Computed values

When substitutional osmium on the silicon site in beta-Si3N4 in P63/m (charge +2, spin 1, about Cs symmetry, nucleus: N with 2 Si at 1.80 Å and 1 Os at 1.89 Å, 1.89 Å from the atom with the most spin) is calculated with HSE06 (remark: the ground state is unsure), the principal ¹⁴N hyperfine value (smallest in size) is -1.93 MHz, the principal ¹⁴N hyperfine value (middle in size) is -4.21 MHz, the principal ¹⁴N hyperfine value (largest in size) is 14.8 MHz and the core-polarization part of the isotropic ¹⁴N hyperfine coupling is -6.60 MHz.